DFT results

MoS4W (space group Cmmm) by revPBE (remark: doubtful: it includes the strain energy of another functional's geometry) => formation enthalpy -0.35 eV per atom
Al2AsP (space group P-4m2) by PET-MAD-S 1.6+D3(BJ) (machine-learned potential) => highest zone-center phonon frequency of the computed cell 416.9 cm^-1, excess enthalpy over a mechanical mixture of F-43m AlP and F-43m AlAs 7.259 meV/atom
B2CNi2Th (space group Fmmm) by r²SCAN => average DOS within approximately ±0.4 eV of the Fermi level 0.503 states/eV per atom
Cl6Mg2Zn (space group C2/m), sheet, 1 layer by r2SCAN+D3(BJ) => E_vac − E_VBM 8.45 eV